DFT results

We ran GAM on ScCoIr<sub>2</sub>B<sub>2</sub> [No. 66] (+2% biaxial strain in the (010) plane) and found that its mean density of states in a window of roughly ±0.4 eV centred on E<sub>F</sub> is 0.507 states/eV per atom, its strain energy per atom is 12.37 meV atom⁻¹ and its mean biaxial stress (tension positive) is 8.286 GPa. We ran PET-OMat-S (machine-learned potential) on MgHgZn<sub>2</sub>Te<sub>4</sub> [No. 82] and found that its modulus of rigidity (Hill average) is 17.01 GPa, its E<sub>Hill</sub> is 44.31 GPa, its elastic stiffness constant C<sub>11</sub> is 52.06 GPa, its elastic stiffness constant C<sub>12</sub> is 30.71 GPa, its elastic stiffness constant C<sub>13</sub> is 30.19 GPa and its elastic stiffness constant C<sub>33</sub> is 49.96 GPa. When VHf<sub>2</sub>NbC<sub>4</sub> [No. 65] is calculated with HSE12s, the mean density of states in a window of roughly ±0.2 eV centred on E<sub>F</sub> is 0.314 states/eV per atom. We ran PET-OMat-S (machine-learned potential) on Rb<sub>3</sub>KO<sub>2</sub> [No. 115] and found that its elastic stiffness constant C<sub>44</sub> is 5.55 GPa, its Poisson's ratio (Hill) is 0.305, its v<sub>L</sub> (polycrystal) is 3.475 km/s, its transverse sound velocity v<sub>t</sub> of the polycrystalline aggregate is 1.839 km/s and its Θ<sub>D</sub> (elastic) is 206.4 K.